Computed values

According to r²SCAN, Co-site Pd (PdCo) in L21 FeCo2Ge (1 out of 16) has a lattice parameter a of 5.746 Å, a ⟨d⟩ from the doped site to its 8 NNs of 2.565 Å and a relative change in volume per atom of 2.231 %.